DFT results

compound  case  method  remark  work function φ [eV]
Hf₂Ti₂S₄TeSe₃  freestanding sheet, uniaxial Δa/a_0 = +1.5%, with a the shortest lattice vector  PBEsol  doubtful  5.37
VTaAs₂Br₂  freestanding sheet  LDA  doubtful  4.22
HfZrSn₂Se₈  freestanding sheet, uniaxial Δa/a_0 = +1.2%, with a the shortest lattice vector  optB88-vdW  -  6.13
ZrSeTe  sheet, -2% uniaxial strain in its plane, at right angles to a shortest lattice vector  PBEsol  doubtful  4.92
I  freestanding sheet  LDA  -  5.50
SnGeTe₄  freestanding sheet  HSE06+D3(BJ)  doubtful: this k-mesh is coarse for a metal  5.21
Y2C2IBr  sheet  SCAN  doubtful  4.55
NbSnTe₄  freestanding sheet  PBE  doubtful  4.98